Calculated properties

At the PBEsol on r2SCAN+rVV10 geometries level, rutile TiO2 with 1 Mg for Ti and 2 Sb for Ti in 16 formula units (lowest arrangement found, stress-free, space group Cm, the ideal rutile cell's axes a ≤ b) (remark: not checked against measurements; the rutile cell can't hold a distortion that may lower it; its symmetry isn't settled) shows an avg. Mg Born effective charge (BEC, aa component) of 2.45 e, an avg. Mg Born effective charge (BEC, bb component) of 2.45 e, an average c-axis Born charge of magnesium of 2.39 e, an avg. O Born effective charge (BEC, aa component) of -2.83 e, an avg. O Born effective charge (BEC, bb component) of -2.83 e and an average c-axis Born charge of oxygen of -3.41 e. According to transition-state theory on rev-vdW-DF2//r2SCAN+rVV10, the reaction O-H* + InCl3 → O-InCl2* + HCl (first ligand exchange) on a-InGaZnO4 slab with a surface OH concentration of 6.9 per nm² (in-plane supercell area of 1.16 nm²) (remark: r2SCAN+rVV10 missed its lab check on barriers; a lower path may exist; a more strongly bound state lies off this path; one patch of a glass that a learned potential made; the gas binds more strongly elsewhere, from where a barrier would be higher; the products lie above the transition state) has a log_10 k(100 °C) for barrier crossing by the adsorbed reactant (k in s⁻¹) of -1.9, a log_10 k(200 °C) for barrier crossing by the adsorbed reactant (k in s⁻¹) of 1.4 and a log_10 k(300 °C) for barrier crossing by the adsorbed reactant (k in s⁻¹) of 3.6. At the r2SCAN ΔSCF level, a defect pair of scandium at the hafnium position and tantalum at the hafnium position in ordered Hf0.5Zr0.5O2 [Pc] (polar orthorhombic phase, Hf and Zr in alternate (001) planes, charge 0, atom: Sc with 7 O at 2.06 to 2.42 Å, part of the defect) (remark: such values missed their lab check, which had only other elements) shows a ΔEB(Sc 2p) relative to Sc_Hf (q = -1) of 0.16 eV, a Sc 2p initial-state CLS vs. Sc_Hf (q = -1) of 0.14 eV and a final-state contribution to the Sc 2p core-level shift relative to Sc on the Hf site in charge state -1 of 0.02 eV. At the HSE06 ΔSCF on r2SCAN+rVV10 geometries level, an F atom (in HF, which has no bond to the surface; bonded to H; donating an H bond to O) of reacted SF4 (split into F2OS (with O from the slab, with no bond to the surface), HF (with H from the slab, with no bond to the surface) and F (on Al)) on amorphous Al2O3 bearing 7.2 OH groups per square nanometer (surface coverage 0.90 nm⁻²) (remark: not checked against measurements; one small patch, and a learned potential made the glass; the surface is metastable, as it has a lower form; other products may be lower) shows a ΔBE F 1s vs. gaseous SF4 reference averaged over 4 F atoms bonded to S of -3.26 eV. According to DFT-r2SCAN, argon in an interstitial position in Ir [Fm-3m] (most favorable position, Ar 4-fold coordinated by Ir) has an Ar LVM energy (lowest of 3 modes, fixed host) of 52 meV, an intermediate ħω of the three localized Ar modes in a rigid host lattice of 52 meV and a highest vibrational mode energy ħω of Ar (host atoms fixed) of 52 meV. According to r2SCAN molecular dynamics, one impact of a neutral 25 eV Ar atom on hydroxylated monoclinic HfO2(-111), with 2.3 terminal OH and 2.3 bridging OH per nm², after adding 6.1 HF per nm² (normal incidence, aimed 0.1 Å from the highest Hf atom, on a line passing 1.56 Å from H 0.9 Å above the top and 1.62 Å from H 0.8 Å above the top, slab at 0 K, depth measured below the host's highest atom, negative above it) (remark: one trajectory, not a mean) has a projectile–nearest-atom separation at 1.2 fs of 3.00 Å, a projectile–nearest-atom separation at 7.1 fs of 2.47 Å, a projectile–nearest-atom separation at 13 fs of 2.04 Å, a projectile–nearest-atom separation at 19 fs of 1.74 Å, a projectile–nearest-atom separation at 22.9 fs of 1.59 Å and a projectile–nearest-atom separation at 28.7 fs of 1.75 Å. According to RPBE//rev-vdW-DF2, the reaction Ru(dmbd)(CO)3(g) + Al(C2H5)3(g) → RuAl(s) + dmbd(g) + 3 C2H4(g) + 3 CO(g) + 3/2 H2(g) (dmbd: 2,3-dimethylbutadiene) (remark: this method missed its lab check, putting depositions too far uphill) has a ΔE_elec of reaction of 3.53 eV, a free energy change of the reaction at 200 °C, 1 bar of each gas of -1.31 eV, a free energy change of the reaction at 300 °C, 1 bar of each gas of -2.19 eV and a free energy change of the reaction at 400 °C, 1 bar of each gas of -3.06 eV. According to HSE06 (partly with r2SCAN force constants) + T-matrix, aluminum at the silicon position in β-Si3N4 (zero net charge, N↑ − N↓ = 1) (remark: not checked against measurements; leaves out scattering by the defect's spin or reorientation; this method makes the pure crystal's conductivity far too high) has a lowest phonon scattering resonance frequency (sharp or broad) from phase-shift analysis of 7.1 THz. According to r2SCAN on HSE06 geometries, a defect pair of aluminum at the silicon position and a vacant oxygen site in hafnon (HfSiO4) (charge 0, spin 1/2, about Cs symmetry, nucleus: O with 1 Al at 1.72 Å and 2 Hf at 2.04 to 2.20 Å, 1.72 Å from the atom with the most spin, mean of 2 alike) (remark: in a test radical the isotropic part was over 25% off the all-electron value) has a ¹⁷O isotropic hyperfine coupling constant of -15.5 MHz and an anisotropic ¹⁷O hyperfine coupling constant b (A∥ = a + 2b) of -3.96 MHz. At the rev-vdW-DF2 level, PtF6 adsorbed on Pt(111) (remark: this method missed its lab check) shows an E_ads (negative if bound) of -3.24 eV and an energy of formation from Pt(s), HF(g) and H2(g) of 5.33 eV. At the optB86b-vdW level, a bilayer of GaSe-type Ga2SSe (Se-Ga-Ga-S from the bottom) on HfS2 in AbC CaaC stacking (stacking sequence read from the bottom up, capital letters denote anions, lattice-matched by strain) (remark: not checked against measurements) shows a Δφ (electrostatic potential in vacuum, above minus below) of -137.2 mV. According to PBEsol (partly with r2SCAN force constants) + T-matrix and Boltzmann transport, rhenium at the carbon position in 4H-SiC [P6_3mc] (4H structure, rhenium relaxes away from the quasi-cubic carbon site, net charge +3, 1 × 10^20 defects/cm^3, ignoring scattering by free carriers) (remark: the same calculation in r2SCAN missed its lab check on dopants that give free carriers; the defect's scattering is probably a little low; from a small supercell, whose images affect the defect strongly) has an average inverse phonon lifetime due to defects at 2 THz of 7.7 ns⁻¹, an average inverse phonon lifetime due to defects at 3 THz of 410 ns⁻¹, an average inverse phonon lifetime due to defects at 4 THz of 420 ns⁻¹, an average inverse phonon lifetime due to defects at 6 THz of 140 ns⁻¹, an average inverse phonon lifetime due to defects at 8 THz of 180 ns⁻¹ and an average inverse phonon lifetime due to defects at 12 THz of 230 ns⁻¹. At the PBEsol (partly with r2SCAN force constants) + T-matrix level, copper in an interstitial position in zinc-blende Ge0.5Si0.5 (ordered model, q = +1) (remark: not checked against measurements; the real, disordered material conducts heat much less well) shows a lowest phonon scattering resonance frequency (sharp or broad) from phase-shift analysis of 1.6 THz. According to r2SCAN with half a core hole, an O atom (neighbours Ga at 1.81 Å (which has 4 O), Zn at 1.87 Å (3 O), In at 2.08 Å (5 O); 2.71 Å from the defect) at an O vacancy (charge 0; the missing O was bonded to 1 In, 1 Ga and 1 Zn; nearest metals Ga at 1.7 Å, In at 1.8 Å, Zn at 1.9 Å, Ga at 3.7 Å and In at 4.0 Å) in amorphous mixed oxide of indium, gallium and zinc in the atomic proportions 1:2:1 (spectral broadening 1 eV, measured ZnO peak used as the energy calibration standard) (remark: such values missed their lab check; a learned potential made the glass) has a leading-edge position of the O K-edge XAS at σ_abs = 0.25 Mb of 532.02 eV, a centre of gravity of the oxygen K-edge X-ray absorption spectrum over 528–548 eV of 539.19 eV, an O K-edge XAS peak position (1st of 4 peaks) of 533.5 eV, an O K-edge XAS peak position (peak 2 of 4) of 536.4 eV, an O K-edge absorption peak energy (3rd of 4 peaks) of 540.3 eV and an O K-edge NEXAFS peak position (4th of 4) of 543.7 eV. According to transition-state theory on RPBE//r2SCAN+rVV10, the reaction O-Ti(C5H5)(NMe2)2* + NH3 → O-Ti(C5H5)(NH2)(NMe2)* + HNMe2 (co-reactant's ligand exchange; following O-H* + TiCp(NMe2)3 → O-Ti(C5H5)(NMe2)2* + HNMe2; the grafted Ti is bonded to one O of the surface) on SiO2(101) (α-cristobalite, 4.9 single silanols/nm²) (in-plane supercell area of 1.63 nm²) (remark: r2SCAN+rVV10 missed its lab check on barriers; a higher saddle may lie on the way) has a log_10 k(300 °C) for barrier crossing by the adsorbed reactant (k in s⁻¹) of -0.8 and a log_10 k(400 °C) for barrier crossing by the adsorbed reactant (k in s⁻¹) of 1.0. According to ωB97M-V//ωB97X-D3(BJ), the gas-phase dissociative ionization e⁻ + WCl5(py) → WCl4(py)⁺ + Cl + 2 e⁻ (py: pyridine) (remark: not checked against measurements) has a thermodynamic threshold (T = 0 K) of 10.07 eV. According to HSE06 on r2SCAN geometries, an O atom (bonded to 3 In; 3.36 Å from the defect) at interstitial H (charge +1; as a hydroxyl; nearest metals In at 2.4 Å, In at 2.7 Å, In at 2.8 Å, In at 2.9 Å and In at 3.7 Å) in amorphous In2O3 (remark: such values missed their lab check; a learned potential made the glass) has a ¹⁷O quadrupole coupling C_Q (eQV_zz/h) of 3.89 MHz. At the DFT-HSE06 level, substitutional Cl on the O site in amorphous Ga-Zn-O (Ga:Zn = 1:2) (O site originally coordinated by Ga (1.85 Å) and three Zn (2.01, 2.01, 2.10 Å), EF at the CBM, referenced to ½Cl2 and ½O2) (remark: a learned potential made the glass; not checked against measurements; one site in one model; may include the glass's own relaxation; includes a lasting rearrangement of the glass) shows a ΔEf (charge +1) of 1.95 eV. At the harmonic transition-state theory on optB88-vdW//rev-vdW-DF2 level, H elimination from adsorbed Ru(dmpd)2, Ru(dmpd)2* → Ru(CH3C(CH)CHC(CH2)CH3)(dmpd)* + H*, on Ru(0001) at a CO precoverage of 7.5 nm⁻² (1.59 nm² cell, dmpd: 2,4-dimethylpentadienyl) (remark: the same calculation in rev-vdW-DF2 missed its lab check on clean surfaces' barriers; any barrier to entering the layer is left out; may be too fast, as any rise to the separated fragments isn't counted) shows a log10 of the probability of reaction per impinging gas molecule at 300 °C, provided the layer does not block it of -0.1. According to B3LYP-D4/C-PCM, the first transition state (TS1) for H2F3⁻ attack on Si(CH2SiH3)(OH)2-NHSiH3 (a cluster representing SiCN) leading to Si–N bond rupture in water (3 further explicit waters, etchant at 1 mol/L, associative path; at this point: Si-F forms) has a Si–N distance to the leaving group of 1.885 Å, an imaginary frequency magnitude of 154 cm⁻¹, a Si···F distance for the bond being formed of 2.322 Å and an angle between the forming bond and the leaving-group bond of 170 °. According to HSE06+D3(BJ), interstitial H near the interface of amorphous Al2O3 on SnO(001) (0.0 Å into the SnO from interface 1, bonded to 1 O at charge +1, bonded to 1 Sn at charge -1) (remark: one site in one model; the H stays a proton, with its electrons on the stack's own atoms; this method missed its lab check) has an isotropic HFCC (119Sn) of the atom with the largest spin population, charge state 0 of 587.8 MHz. According to r2SCAN+rVV10, wz-GaN:Be,Sn with 8.33% Be and 8.33% Sn as percentages of all cation sites (unstressed, one Ga40Be4Sn4N48 SQS, +P to −P along the lowest unconstrained path located, 48 f.u. switched) has a cell volume per cation at the saddle point of 23.12 Å3, a saddle-point c/a ratio of 1.641 and a theoretical electronic band gap (at the transition state) of 1.8 eV. According to DFT-HSE06, F on O's site next to F on O's site in monoclinic ZrO2 [P21/c] (charge +1, spin 1/2, on the O site with 3 Zr at a mean 2.09 Å and the O site with 3 Zr at a mean 2.09 Å, about C1 symmetry, nucleus: O with 4 Zr at 2.13 to 2.30 Å, 2.13 Å from the atom with the most spin) has a ¹⁷O isotropic hyperfine coupling constant of 0.92 MHz, an anisotropic ¹⁷O hyperfine coupling constant b (A∥ = a + 2b) of -7.38 MHz, an eQV_zz/h at the ¹⁷O nucleus of 0.55 MHz, a η_EFG of 0.63, an integrated spin magnetization in the atom's Voronoi volume of 0.079 electrons and a p-orbital spin population in the atom's PAW sphere of 0.019 electrons. According to DFT-HSE06, a Si vacancy with extra H near the interface of a-SiO2 deposited on a-InGaZnO4 (z = 1.8 Å into amorphous SiO2, with z = 0 at interface 1) (remark: one site in one model; this method missed its lab check) has an isotropic HFCC (17O) of the atom with the largest spin population, charge state +1 of -41.0 MHz. At the LAK on r2SCAN geometries level, a Ga atom (neighbours O at 1.81, 1.87 and 1.87 Å; H at 1.59 Å; nearest metal Zn at 2.93 Å; 1.59 Å from the defect) at an O vacancy holding one H (charge -1; as H on metal; the missing O was bonded to 2 Ga and 1 Zn; nearest metals Ga at 1.8 Å, Ga at 1.8 Å, Zn at 2.4 Å, Zn at 3.0 Å and Zn at 3.3 Å) in amorphous GaZnO_x (Ga/Zn = 1/1) (remark: such values missed their lab check; a learned potential made the glass; metals trap two of the electrons) shows a ⁷¹Ga C_Q of -16.1 MHz and a quadrupolar asymmetry of 0.34. At the HSE06 ΔSCF on r2SCAN+rVV10 geometries level, a surface Ti atom (bonded to 6 O; 1.5 Å below the adsorbate-free surface's top heavy atom) beside intact adsorbed MoF6 on hydroxylated anatase TiO2(001), with 4.7 terminal OH per nm² (coverage 0.78 per nm²) (remark: its lab check passed, but had no case like this; the real surface's full reconstruction is left out; at best metastable, as a reacted form is lower; less sure for a transition metal in a compound) shows a Ti 2p3/2 binding energy shift relative to the substrate peak of -0.09 eV. At the PBEsol ΔSCF on r2SCAN+rVV10 geometries level, a Si atom (in Cl2Si; bonded to 2 Cl, and to N and Ti of the surface) of the adsorbed product of the step SiCl3* → SiCl2* + Cl* (earlier: Si2Cl6 dissociates at its bond to SiCl3; SiCl3 = trichlorosilyl) on clean TiN(100) surface (surface coverage 0.86 nm⁻²) (remark: not checked against measurements; the program warned about the relaxation's electronic state; the product may have lower forms) shows an EB(Si 2p3/2) + Φ(adsorbate-free surface) − EB(Si 2p3/2, Si bonded to 3 Cl and Si in Si2Cl6 gas) of -5.04 eV. According to G0W0@ωB97X-D3(BJ)//ωB97X-D3(BJ), gaseous SiMe(OMe) (name: methoxo(methyl)silicon) has an ionisation energy of occupied level 7, counted from the highest, degenerate levels grouped of 15.9 eV and an ionisation energy of occupied level 8, counted from the highest, degenerate levels grouped of 17.3 eV. According to DFT-r2SCAN, an added nitrogen atom in amorphous TiN (one cell, highest-energy saddle of the lowest-barrier percolating path, nearby atoms: N 1.72 Å, Ti 1.92 Å, Ti 2.04 Å, Ti 2.14 Å, ZPE omitted) (remark: not checked against measurements; a most stable site has a host atom moved to another place, and a lower one may have been missed; exchange with the host's own atoms wasn't searched, and may be easier; for H in metallic glasses such barriers are mostly above the measured ones; a learned potential made the glass) has an energy barrier to diffusion E_diff of 3.37 eV. According to DFT-r2SCAN, an O vacancy holding one H in amorphous In-Mg oxide (In:Mg = 5:1) (charge -1, with H bonded to In at 1.85 Å, Mg at 2.15 Å, In at 2.19 Å, and 2.37 Å from the nearest O) (remark: a learned potential made the glass; this method's wavenumbers just missed their lab check) has a highest harmonic wavenumber of H of 1434 cm⁻¹ and a Bader atomic charge of H of -0.54 e. At the ωB97X-D3(BJ) level, the protonolysis reaction MoO2Cl2(g) + CH3SH(g) → MoO2(CH3S)Cl(g) + HCl(g) shows a r_Mo–S (new bond in product 1) of 2.28 Å, a Mayer bond order between the newly bonded Mo and S atoms in the first product of 1.18, a q_Mo (Hirshfeld, product 1) of 0.83 e, an interatomic distance R(H-Cl) of the newly created bond in the second product of 1.28 Å and a Mayer bond order (MBO) of the newly formed H–Cl bond in the second product of 0.99. According to DFT-r2SCAN, the C_Si substitutional defect at the coherent heterointerface of C54 TiSi2(001) and α-quartz SiO2(0001) (O-terminated) (solute coverage of one atom per 0.59 nm², surface unit cells matched 1:1, relative rotation 0.1°, -2.9% and -3.4% strain on SiO2, a < b < c setting) (remark: not checked against measurements; an idealized interface, with no sites tried inside the SiO2; the host has moments that may be an artifact; the conductor would break within itself first; the fracture surfaces are metastable; the bare oxygen-rich face may have a lower form) has a free-surface segregation energy from its most stable form, off the lattice sites beside an empty Si site, in bulk TiSi2 (negative if bound) (solute on the TiSi2 fracture surface) of -3.12 eV.